According to r2SCAN, Tl3Na (space group P2/m, monoclinic) has a net magnetic moment μ of 0.00 Bohr magnetons per atom.